Simulation summary

formula; theory; remark; result
Os on amorphous HfSiO4; r²SCAN; a learned potential made the glass; "workfunction of the detached gate metal 4.86 eV; unrelaxed W_sep 1.01 J/m^2"
ScW deposited on alumina; r²SCAN; a learned potential made the glass; "workfunction of the detached gate metal 3.08 eV; unrelaxed W_sep 3.89 J/m^2"
Pt₃Pd deposited on zirconia; r²SCAN; a learned potential made the glass; "workfunction of the detached gate metal 5.15 eV; unrelaxed W_sep 1.33 J/m^2"
Ca₃Cr deposited on hafnium oxide; r²SCAN; a learned potential made the glass; workfunction of the detached gate metal 2.91 eV
Ti₃Fe deposited on zirconia; r²SCAN; a learned potential made the glass; "workfunction of the detached gate metal 3.56 eV; unrelaxed W_sep 4.35 J/m^2"
PtSr deposited on zirconia; r²SCAN; a learned potential made the glass; "workfunction of the detached gate metal 2.60 eV; unrelaxed W_sep 2.28 J/m^2"
Ru3Ga on amorphous Al2O3; r²SCAN; a learned potential made the glass; "workfunction of the detached gate metal 4.51 eV; unrelaxed W_sep 1.07 J/m^2"
Ti₃Sn deposited on alumina; r²SCAN; a learned potential made the glass; "workfunction of the detached gate metal 3.64 eV; unrelaxed W_sep 1.72 J/m^2"